Calculated properties

compound & space group & system & functional & remark & result \\
\hline
amorphous Ga-Zn oxide (Ga:Zn = 5:1) & - & O atom (bonded to 2 Ga and 1 Zn at 1.82 to 1.98 Å), defect-free, quenched sample 3 & LAK on r2SCAN geometries & such values missed their lab check; a learned potential made the glass & ¹⁷O quadrupolar coupling constant C_Q 5.59 MHz \\
Zr in place of one Si atom 3.0 Å below the Co/Si-terminated CoSi(100) surface & - & - & BEEF-vdW on rescaled rev-vdW-DF2 geometries & the same calculation in rev-vdW-DF2 missed its lab check on pure metals & energy of the impurity at this site relative to the same kind of site 4.4 Å deep (negative means more stable here) -0.15 eV \\
the reaction Ti(N(CH3)2)2Cl2* + H* → Ti(N(CH3)2)2Cl* + HCl* on Si/Ti-terminated C54-TiSi2(131) (axes a < b < c) & - & - & harmonic transition-state theory on r2SCAN+rVV10//rev-vdW-DF2 & the same calculation in rev-vdW-DF2 missed its lab check on barriers; a reactant or product has no intact minimum & log₁₀(k$_1$/s⁻¹), forward step, per site with θ = 1 for each adsorbed reactant, T = 200 °C -2.6; log₁₀(k$_1$/s⁻¹), forward step, per site with θ = 1 for each adsorbed reactant, T = 300 °C 0.5; log₁₀(k$_1$/s⁻¹), forward step, per site with θ = 1 for each adsorbed reactant, T = 400 °C 2.6 \\
Ga$_2$O$_3$ (amorphous) & - & O atom (bonded to 2 Ga; 3.75 Å from the defect) at interstitial H (charge -1; as a hydroxyl; nearest metals Ga at 2.4 Å, Ga at 2.5 Å, Ga at 2.7 Å, Ga at 2.7 Å and Ga at 2.8 Å) & LAK on r2SCAN geometries & such values missed their lab check; a learned potential made the glass; metals trap two of the electrons & ¹⁷O quadrupolar coupling constant C_Q -5.29 MHz \\
HfO2 & Pca21 & F on O's site next to La on Hf's site, charge +1, spin 1/2, on the O site with 3 Hf at a mean 2.10 Å, about C1 symmetry, nucleus: Hf with 7 O at 2.02 to 2.26 Å, 2.1 Å from the atom with the most spin & HSE06 & a lower, rearranged state exists; the electron may be partly the host's own; the isotropic part lacks core polarization & principal component of A(¹⁷⁷Hf) with the smallest absolute value -23.7 MHz; ¹⁷⁷Hf HFC principal value A$_{ii}$ (second largest in magnitude) -25.4 MHz; largest-magnitude principal value of the ¹⁷⁷Hf hyperfine tensor -27.1 MHz \\
Pb diffusion along the Σ11 (113)[1-10] symmetric tilt grain boundary in fcc Rh & - & - & r2SCAN & this method missed its lab check & excess energy of Pb on a substitutional site over the most favorable Pb configuration there 0.00 eV; substitutional lead–rhodium vacancy pair energy relative to the most stable lead state there 0.65 eV \\
the aqueous equilibrium [Cu(H2O)6]²⁺ + C6H18N4 ⇌ [Cu(C6H18N4)(H2O)]²⁺ + 5 H2O & - & ligand, in any protonation state: triethylenetetramine & ωB97M-V/SMD//B3LYP-D4 with 12 explicit outer waters & this method missed its lab check; the method's mean absolute error on like measurements is 2.5 log units & log K for binding at 25 °C 26.3; ΔG°_rxn(25 °C) -150.0 kJ/mol \\
2nd TS for Sc-O cleavage with HF$_2$⁻(aq) as the etching species and the ScCl$_2$(H$_2$O)-OSc(OH)$_2$(H$_2$O) cluster standing in for Sc$_2$O$_3$ & - & 3 further explicit waters, etchant at 1 mol/L, a path on which the metal first binds the new group; at this point: Sc-F forms & ωB97M-V/SMD//B3LYP-D4 & - & Wiberg bond index of the Sc–O bond to the leaving group 0.48; q$_{IAO}$(central Sc) 1.22 e; IAO charge q(O) of the leaving atom -0.82 e; Wiberg index for the partially formed Sc-F bond 0.04 \\
surface step Si$_3$H$_8$* + Cl* → SiH$_3$SiH$_2$SiH$_2$* + HCl* on the Ni/Si-terminated NiSi(111) surface at a preadsorbed Cl coverage of 6.9 nm⁻² & - & 1.16 nm² surface supercell & RPBE//rev-vdW-DF2 & the surface itself rearranges & reverse E$_a$ relative to isolated adsorbed products 1.27 eV \\
aqueous cleavage of the Ti-N bond of Ti(NH2)3-NHTi(NH2)3 (a cluster model of a nitrogen-rich nitride of Ti) by HO2⁻ (keeping its O-O bond) & - & +3 explicit H₂O, c(etchant) = 1 mol/L, metal first coordinates the entering group, alternative to the most favorable path found & ωB97M-V/C-PCM//B3LYP-D4 & this method missed its lab check; the metal has fewer neighbors than in many solids, so may react far more easily than its film; the metal may hold too few waters; ωB97M-V's barriers on metals are below measured ones; forms with a further bridge, which can be much lower, were left out & largest free energy barrier at 25 °C measured from the reactants or any preceding minimum 34.7 kJ/mol \\
bilayer of GaSe-type GaInSe2 (Se-Ga-In-Se from the bottom) on GaSe-type GaInSe2 (Se-In-Ga-Se from the bottom) sliding from AbbA BccB to AbbA CaaC stacking & - & stacking listed bottom to top, anions in uppercase & rev-vdW-DF2 & the same calculation in r2SCAN+rVV10 missed its lab check; sensitive to the choice of valence shells & shear domain-wall width w from the Frenkel-Kontorova (FK) model 3.62 nm \\
gas-phase reaction MoCl5 + Si(OH)(NH2)3 → Mo(OSi(NH2)3)Cl4 + HCl & - & second reactant: a molecular model of a silanol on nitride; surface modeled: silicon nitride & r2SCAN-D4//ωB97X-D3(BJ) & not checked against measurements; another of the model's groups binds in the highest saddle, which may lie too low & activation enthalpy at 298 K relative to the separated reactants on the doublet surface -40.4 kJ/mol \\
theta-aluminum oxide & - & gallium atom occupying an aluminum lattice site adjacent to a magnesium atom occupying an aluminum lattice site, charge +1, spin 1, on the Al site with 4 O at a mean 1.77 Å and the Al site with 6 O at a mean 1.93 Å, about C1 symmetry, nucleus: Mg with 6 O at 1.94 to 2.12 Å, part of the defect, 2.12 Å from the atom with the most spin & DD-PBE0 on HSE06 geometries & the isotropic part lacks core polarization & isotropic HFCC of magnesium-25 1.90 MHz; axial component b of the ²⁵Mg hyperfine tensor (A$_∥$ = A$_{iso}$ + 2b) 0.14 MHz \\
amorphous indium zinc oxide with an atomic In:Zn ratio of 5:1 & - & O atom (of a hydroxyl; neighbours In at 2.18 Å (which has 6 O), In at 2.19 Å (5 O), In at 2.32 Å (6 O); H at 0.983 Å; 0.98 Å from the defect) at interstitial H (charge +1; as a hydroxyl; nearest metals Zn at 2.3 Å, In at 2.4 Å, In at 2.4 Å, In at 2.6 Å and In at 3.7 Å), broadening width 1 eV, energies corrected to reproduce the experimental peak in ZnO & r2SCAN with a full core hole & not checked against measurements; a learned potential made the glass & oxygen K-edge photoabsorption cross section at peak 1 of 2 1.11 Mb; X-ray absorption cross-section σ at the 2nd of 2 O K-edge peaks 1.04 Mb \\
a 3-atom Bi cluster on bare β-Si3N4(0001) & - & unreacted with the surface & PBEsol & the same calculation in r2SCAN+rVV10 missed its lab check; the surface is metastable, as it has a lower form & energy of the heaped or upright form relative to the flat-lying form 2.62 eV \\
ZnEt2 adsorbed on fluorinated rutile GeO2(110), with 5.6 terminal F and 5.6 bridging F per nm² & - & non-dissociative adsorption, θ = 0.93 nm⁻² & r2SCAN+rVV10 & the gap nearly closes, so it's sensitive to the cell and method & shortest Zn(adsorbate)-F(surface) bond length 2.03 Å; largest Δr(Zn–C) upon adsorption 0.100 Å; largest change in C-C bond length on adsorption -0.031 Å \\
amorphous indium gallium oxide with an atomic In:Ga ratio of 2:1 & - & In atom (neighbours O at 2.07, 2.07, 2.07, 2.11 and 2.34 Å; nearest metal Ga at 3.09 Å), pristine, quenched model 6 & r2SCAN ΔSCF & not checked against measurements; a learned potential made the glass & In 3d BE shift vs. mean In BE of the defect-free film -0.02 eV \\
CdS & F-43m & in shear on (111) along [1-10], other stresses relaxed & r2SCAN & - & length of the most stretched Cd–S bond at 0% shear strain 2.544 Å; length of the most stretched Cd–S bond at 1.4% shear strain 2.544 Å; length of the most stretched Cd–S bond at 3.5% shear strain 2.545 Å; length of the most stretched Cd–S bond at 7% shear strain 2.546 Å; length of the most stretched Cd–S bond at 10.5% shear strain 2.548 Å; length of the most stretched Cd–S bond at 14% shear strain 2.552 Å \\
clean GaAs (110) & - & reaction PH2C(CH3)3(g) → PHC(CH3)3* + H* (dissociative adsorption; PHC(CH3)3 goes to the Ga atom and H to the As atom) at two bonded surface atoms (bare Ga and bare As), surface cell area 1.35 nm² & rev-vdW-DF2//r2SCAN+rVV10 & not checked against measurements & reactant adsorption energy (negative if bound) -1.01 eV; reaction energy from separated reactants to product -0.47 eV \\
amorphous InGaZnO4 (cooled at 270 K/ps) & - & metal atom (of those within 4 Å) whose 1s level changes most at interstitial H (charge +1) & r2SCAN ΔSCF & not checked against measurements; a learned potential made the glass; without the cell's charged background, about 0.2 eV higher per unit of positive charge; some sites include a lasting rearrangement of the glass & average Ga 2p binding energy shift for 14 sites occupied by Ga, with respect to the Ga average in the defect-free film 0.35 eV; lowest Ga 2p binding energy shift among 14 Ga sites with respect to the Ga average in the defect-free film -0.08 eV; Ga 2p binding energy minus its mean over Ga atoms in the defect-free film, highest of 14 sites where the atom in question is Ga 0.63 eV; mean shift in Ga 2p core-electron binding energy (ΔCEBE) across the 10 sites whose first coordination shell is 4 O, measured from the Ga average in the defect-free film 0.37 eV; mean shift in Ga 2p core-electron binding energy (ΔCEBE) across the 4 sites whose first coordination shell is 5 O, measured from the Ga average in the defect-free film 0.28 eV; average Zn 2p binding energy shift for 13 sites occupied by Zn, with respect to the Zn average in the defect-free film 0.43 eV \\
the reaction Ir(C2H4)2(acac)* → Ir(CH3C(O)CC(CH3)O)(C2H4)2* + H* on Ir(211) precovered with 1.6 acac per nm² & - & 1.82 nm² cell, acac: acetylacetonate & rev-vdW-DF2 & this method missed its lab check on clean surfaces' barriers; the layer has a lower arrangement that the search missed; the layer rearranges into a higher form than its reference, and a lower one may exist; the search may have missed a lower arrangement of the layer & barrier height from the adsorbed reactant to the transition state 0.90 eV; TS energy vs. gas-phase reactant -1.42 eV; transition-state destabilization relative to the clean surface, both energies referenced to the gas (positive = less stable) 0.95 eV \\
gaseous Sn(OAc) & - & name: (acetato)tin & G0W0@ωB97X-D3(BJ)//ωB97X-D3(BJ) & not checked against measurements & IE of occupied level 13, numbered from the top with degenerate levels merged 30.3 eV; IE of occupied level 14, numbered from the top with degenerate levels merged 33.6 eV \\
elementary step SiBr$_3$N(CH$_3$)$_2$* + * → SiBr$_2$N(CH$_3$)$_2$* + Br* on Mo$_5$Si$_3$(110) with Si termination & - & - & r2SCAN+rVV10//rev-vdW-DF2 & the same calculation in rev-vdW-DF2 missed its lab check & barrier height from the adsorbed reactant to the transition state 0.41 eV; TS energy vs. gas-phase reactant -0.30 eV \\
amorphous indium gallium oxide with an atomic In:Ga ratio of 1:5 & - & O atom (bonded to 2 In and 2 Ga at 1.96 to 2.31 Å), pristine, quenched model 7 & LAK on r2SCAN geometries & such values missed their lab check; a learned potential made the glass & ¹⁷O quadrupolar coupling constant C_Q 3.01 MHz \\
sphalerite zinc(II) selenide & - & bismuth atom occupying a selenium lattice site & r2SCAN & - & net atomic charge of Bi from Bader analysis, defect charge state +1 -0.10 e; net atomic charge of Bi from Bader analysis, defect charge state 0 -0.33 e; net atomic charge of Bi from Bader analysis, defect charge state -1 -0.54 e \\
complex between the products MoOBr$_2$ and Si(O)(NH$_2$)$_3$ of the gas-phase reaction of MoO$_2$Br$_2$ with Si(NH$_2$)$_3$ & - & doublet; second reactant: a molecular model of a K centre, which is a threefold Si with an unpaired electron; surface modeled: silicon nitride & PW6B95-D3(BJ)//ωB97X-D3(BJ) & not checked against measurements & H − H(separated reactants) at 298 K -363.9 kJ/mol \\
the gas-phase reaction MoH2Cp2 + Si(NH2)(OSiH3)3 → MoH(NHSi(OSiH3)3)Cp2 + H2 & - & second reactant: a molecular model of an amino group on oxide; surface modeled: silicon oxynitride & r2SCAN-D4//ωB97X-D3(BJ) & not checked against measurements & activation enthalpy ΔH‡ at 298 K for the singlet pathway from isolated reactants 208.8 kJ/mol \\
amorphous gallium zinc oxide with an atomic Ga:Zn ratio of 2:1 & - & Ga atom (bonded to 5 O at 1.85 to 2.02 Å), pristine, quenched model 4 & LAK on r2SCAN geometries & such values missed their lab check; a learned potential made the glass & ⁷¹Ga quadrupolar coupling constant C_Q 8.1 MHz \\
monoclinic (P21/c) HfO2 with Y on 6.25% of the cation sites and W on 3.12% of the cation sites & - & stress-free, one quasi-random Hf29Y2WO64 cell & r2SCAN & not checked against measurements & average ion-clamped dielectric constant ε$_∞$ 4.59 \\
Mn migration along the hcp Ru (10$\bar{1}$2)[1$\bar{2}$10] symmetric tilt GB & - & - & RPBE & the same calculation in r2SCAN missed its lab check; may depend on the cell's width & change in diffusion activation energy from bulk to boundary (direction of lowest activation energy) -1.12 eV; segregation-corrected activation energy difference, Q$_{gb}$ + E$_{seg}$ − Q$_{bulk}$ (easiest direction) -1.53 eV \\
bixbyite indium(III) oxide & - & osmium atom occupying an indium lattice site, charge +1, spin 1, on the In site with 6 O at a mean 2.18 Å, about Ci symmetry, nucleus: In with 6 O at 2.12 to 2.29 Å, 3.35 Å from the atom with the most spin, mean of 2 alike & HSE06 & - & site spin magnetisation (Voronoi-cell integration) 0.011 electrons; PAW-sphere s spin population of the atom 0.008 electrons; local p-channel spin population (PAW-sphere projection) 0.005 electrons; N$_d$↑ − N$_d$↓ in the atom's PAW sphere 0.001 electrons \\
C & Fd-3m & Be on C's site next to Mg on C's site, in its lowest form at each charge & DD-r2SCAN & - & lowest eigenvalue of the elastic dipole tensor in charge state 0 (positive for lattice expansion) 23.2 eV; median of the three elastic dipole tensor eigenvalues for the defect with charge 0 (positive when the crystal tends to expand) 34.3 eV; maximum eigenvalue of the elastic dipole tensor P$_{ij}$ for q = 0 (positive = expansive) 34.3 eV \\